| Formula | Symmetry | System | Method | Result | measured |
|---|---|---|---|---|---|
| ZrO2 | P42/nmc | at 7.5 GPa | DFT (PBE) | computed band gap 4.08 eV | ZrO2 (tetragonal, P42/nmc) at ambient pressure: band gap 5.8 eV |
| MgTiInC | P-6m2 | on the lattice of MgZrInC | DFT (PBEsol) | density of states N(E) averaged over approximately E_F ± 0.2 eV 0.362 states/eV per atom | - |
| FeMn2CSn | P4/mmm | - | DFT (PBEsol) | magnetic moment 0.60 Bohr magnetons per atom | - |
| NaCuH2S2 | C2 | - | DFT (r2SCAN) | lowest zone-center optical phonon frequency (negative if imaginary) 83.18 cm⁻¹ | - |